Calculated properties

| compound | symmetry | case | method | remark | result |
|---|---|---|---|---|---|
| glassy InGaZnO4 | - | O vacancy holding one H (charge 0; as H on metal; the missing O was bonded to 2 In, 1 Ga and 1 Zn; nearest metals Ga at 2.1 Å, In at 2.2 Å, Zn at 2.3 Å, In at 2.3 Å and Zn at 3.3 Å) | DFT-HSE06 | not checked against measurements; a learned potential made the glass; the structure isn't a minimum in HSE06; it may ionize in a larger cell | excess energy over the mean of the next higher and next lower charge states (positive means never the ground state) 0.30 eV |
| alpha-quartz SiO2 | - | sulfur–phosphorus complex (S_O–P_Si), charge -1, atom: P with 3 O at 1.65 to 1.68 Å, part of the defect | HSE06 ΔSCF on r²SCAN geometries | such values missed their lab check, which had only other elements | ΔEB(P 2p) relative to P_Si (q = +1) -5.34 eV |
| the aqueous equilibrium [Fe(H2O)6]³⁺ + C7H3NO4²⁻ ⇌ [Fe(C7H3NO4)(H2O)3]⁺ + 3 H2O | - | ligand, in any protonation state: dipicolinate | ωB97M-V/SMD//B3LYP-D4 with 12 explicit outer waters | this method missed its lab check; the method's mean absolute error on like measurements is 1.8 log units; a structure keeps a stray imaginary mode | common logarithm of the equilibrium binding constant at 25 °C 15.2; standard reaction Gibbs energy at 25 °C -86.6 kJ mol⁻¹ |
| O incorporated interstitially just under the mixed Al–Ir termination of IrAl(110) | - | adsorbate density 9.8 O nm⁻² (5/cell), lowest-energy subsurface position of the weakest-bound atom for depths down to 2.15 Å, remaining adsorbates on the surface | rev-vdW-DF2 | this method missed its lab check on pure metals | energy with respect to surface-adsorbed O 1.62 eV |
| gas-phase reaction NH3 + SiH(NH2)3 → H2 + Si(NH2)4 | - | second reactant: a molecular model of a hydride on nitride; surface modeled: silicon nitride | CCSD(T)//ωB97X-D3(BJ) | not checked against measurements | enthalpy of activation at 298 K (singlet pathway, from separated reactants) 141.5 kJ mol⁻¹ |
| bare Ir(111) | - | C atom (bonded to O and Co, and to 3 Ir of the surface) of intact adsorbed CoCp(CO)2, coverage 0.98 per nm² | r²SCAN on r²SCAN+rVV10 geometries | partly dissociated, with a bond stretched by over 18%; at best metastable, as a reacted form is lower | Q_Bader of C (ground state) 0.50 e; final-state Bader charge of C, including the core-hole charge -0.22 e; Bader electron gain ΔN of the adsorbate in response to core ionization (overestimates the transferred charge) 1.12 |
| reaction [MoO3(OH)]⁻ + C2H6O2 ⇌ [MoO3(C2H5O2)]⁻ + H2O in aqueous solution | - | ligand, in any protonation state: ethylene glycol | r²SCAN-D4/SMD//B3LYP-D4 with 12 explicit outer waters | not checked against measurements, and ωB97M-V/SMD's mean absolute error on binding constants is 1.8 log units | log K value for the reaction at 25 °C -1.3 |
| the gas-phase dissociation AlMe(SiMe3) → Al(SiMe3) + CH3 | - | - | CCSD(T)//ωB97X-D3(BJ) | not checked against measurements | 0 K bond dissociation energy 2.15 eV |
| OH-terminated α-Al2O3(0001) with 15.3 bridging OH nm⁻² | - | band of the O-H stretch of OH bonded to two Al (the lower in wavenumber of 2 such; one mode per cell) at the reacting site before the step O-H* + SiCl4 → O-SiCl3* + HCl, 1.4 nm² per periodic cell | rev-vdW-DF2 | not checked against measurements | infrared intensity per cell for polarization perpendicular to the surface 6.2 km/mol |
| gaseous CClI2 | - | name: chlorodiiodomethyl radical | ωB97M-V//ωB97X-D3(BJ) | - | adiabatic ionisation energy 7.64 eV |
| (101) twin boundary of TiSi2 in its C54 structure | - | cell setting with a < b < c | DFT-r2SCAN | - | largest interstitial void radius, measured to the nearest nucleus 1.76 Å |
| an isolated pair of neutral O atoms | - | lowest electronic state found, spin-unrestricted | scalar-relativistic PBE0 | unlike r2SCAN's | number of spin-up minus spin-down electrons with the atoms 0.5 Å apart 0.00 |
| Si(001)–HfO2 interface | - | O atom (bonded to 3 Hf at 1.96 to 2.19 Å; 2.2 Å into the amorphous HfO2 from the interface) in a stack | r²SCAN ΔSCF on HSE06 geometries | atoms' shifts narrowly missed their lab check; one small model of the interface | O 1s binding energy shift relative to the average inside the amorphous HfO2 -0.26 eV |
| substrate-free HfO2 film 6 cation layers thick, cut parallel to the (001) plane of the monoclinic P21/c crystal | - | 1 HCl adsorbed on each surface per 26 Å² cell | one-shot HSE06 on r²SCAN+rVV10 orbitals and geometries | not checked against measurements; sensitive to the arrangement of H | IP − IP_bare (each from the bulk valence band edge and averaged over both faces) 0.12 eV |
| gas-phase reaction [LuF3]2 → 2 LuF3 | - | - | CCSD(T)//PBE0-D3(BJ) | not checked against measurements | reaction enthalpy for dissociation at 298 K 277.1 kJ mol⁻¹ |
| dissociative electron ionisation of an isolated GaClI2 molecule giving neutral GaI2, Cl⁺ and 2 outgoing electrons | - | - | B2GP-PLYP-D3(BJ)//ωB97X-D3(BJ) | not checked against measurements | thermochemical threshold at 0 K 16.83 eV |
| amorphous 1:3:6 indium-gallium-zinc oxide | - | O atom (bonded to 2 Ga and 1 Zn at 1.84 to 1.92 Å), melt-quench model no. 4, without defects | HSE06 on r²SCAN geometries | such values missed their lab check; a learned potential made the glass; the sign means little, as η is near 1 | C_Q (e²qQ/h) of ¹⁷O 4.72 MHz |
| polar dissociation of an isolated SiCl2(OH)2 molecule to SiCl2(OH)⁺ and OH⁻ by electron impact | - | - | B2GP-PLYP-D3(BJ)//ωB97X-D3(BJ) | not checked against measurements | thermochemical threshold at 0 K 11.34 eV |
| H-passivated Si(111) (one H per top-layer Si) after substitution of Cl for H at 2.6 nm⁻² | - | recoil ejection of Cl from the surface, outward normal impulse on an outermost chlorine atom bound to 1 surface silicon atom, 1.15 nm² simulation cell at 0 K | r²SCAN+rVV10 on r²SCAN geometries | the same calculation in r2SCAN missed its lab check on differences between elements' cohesive energies | single-point removal energy of neutral Cl with no geometry optimization 4.25 eV |
| loss of CO from Ir(CO)2(NO) to give Ir(CO)(NO) in the gas phase | - | - | ωB97M-V//ωB97X-D3(BJ) | not checked against measurements | 0 K bond dissociation energy 1.62 eV |
| InAl7N8 | Cm | Mg on Al's site, an ordered alloy, on the 2a site with 4 N neighbours at a mean 1.91 Å | DFT-HSE06 | a lower state may be missing; a further charge may be stable; not checked against measurements | upper limit of the stable charge-state range 0.00 e; lowest thermodynamically stable charge state -1 e |
| *SiClN(CH3)2 → *SiN(CH3)2 + *Cl on t-MoSi2(112) (tetragonal phase, Si-terminated) | - | - | optB88-vdW//rev-vdW-DF2 | not checked against measurements | surface reaction energy ΔE, each adsorbate in its own cell -0.08 eV |
| one Nb atom on free-standing graphene with a six-atom hole (one ring) | - | where it lands | r²SCAN+rVV10 | this method missed its lab check | d⊥ from the sheet mid-plane 0.00 Å |
| the reaction MoO2Cl2* + SiH3* → MoO2Cl* + SiH3Cl* on Mo(111) | - | - | RPBE//rev-vdW-DF2 | this method puts whole depositions too far uphill | surface reaction energy ΔE, each adsorbate in its own cell 1.18 eV |
| wurtzite ZnO | P63mc | hydrogen–copper complex (H_i–Cu_Zn), charge +1, spin 1/2, about Cs symmetry, nucleus: Zn with 4 O at 1.96 to 1.98 Å, 3.37 Å from the atom with the most spin, mean of 2 alike | PBEsol on HSE06 geometries | the isotropic part lacks core polarization | isotropic part of the zinc-67 hyperfine coupling -2.07 MHz; axial hyperfine parameter b(⁶⁷Zn) (where A∥ = a + 2b) 0.45 MHz |
| amorphous Al2O3 film on a β-Ga2O3(-201) substrate | - | Ga atom (bonded to 4 O at 1.83 to 1.87 Å; 5.2 Å into the β-Ga2O3 from the interface) in a stack | HSE06 ΔSCF | atoms' shifts narrowly missed their lab check; one small model of the interface; the glass has partly ordered | Ga 2p core-level shift relative to the mean binding energy inside the β-Ga2O3 -0.11 eV |
| solid Ni(C12H28NP2STe)2 (C12H28NP2STe has SMILES CC(C)P(=S)(N=P([Te-])(C(C)C)C(C)C)C(C)C) | - | molecular crystal, space group P-1, 1 formula unit per primitive cell | rev-vdW-DF2 | - | mass density 1.681 g/cm^3; wavenumber of the softest optical mode at Γ 39 cm⁻¹ |
| the aqueous equilibrium [Ga(H2O)6]³⁺ + P2O7⁴⁻ ⇌ [Ga(HP2O7)(OH)(H2O)3]⁻ + 2 H2O | - | ligand, in any protonation state: pyrophosphate | ωB97M-V/SMD//B3LYP-D4 with no outer waters | this method missed its lab check; the method's mean absolute error on like measurements is 8.1 log units | common logarithm of the equilibrium binding constant at 25 °C 47.3; standard reaction Gibbs energy at 25 °C -269.8 kJ mol⁻¹ |
| reaction Ru(MeCp)2(g) + 12 O2(g) → Ru(s) + 12 CO2(g) + 7 H2(g) | - | - | optB88-vdW//rev-vdW-DF2 | this method missed its lab check, putting depositions too far uphill | electronic reaction energy ΔEr -47.66 eV; reaction free energy at 200 °C with each gas at 1 bar -51.70 eV; reaction free energy at 300 °C with each gas at 1 bar -52.36 eV; reaction free energy at 400 °C with each gas at 1 bar -53.04 eV |
| β-Si3N4 | - | silicon vacancy (V_Si), minimum-energy configuration at every charge state | DFT-HSE06 | not checked against measurements | double acceptor level (2-/1-) above Ev 1.67 eV; pressure coefficient of ε(-1/-2) − EV 1 meV/GPa; linear pressure coefficient of E_CBM − ε(-1/-2) 13 meV/GPa |
| ordered Ge0.25Si0.75 | P-4m2 | titanium substituting for silicon (Ti_Si), chemically ordered alloy, 2g lattice site, coordination shell of 2 Si and 2 Ge with mean radius 2.38 Å | DFT-HSE06 | a charge may not be stable; this method missed its lab check | upper limit of the stable charge-state range 0.00 e; lowest thermodynamically stable charge state -1 e |
| gas-phase ion-pair formation e⁻ + SnCl3(OSiMe3) → SnCl3⁻ + OSiMe3⁺ (rearranged) + e⁻ | - | - | ωB97M-V//ωB97X-D3(BJ) | not checked against measurements | thermochemical threshold at 0 K 5.74 eV |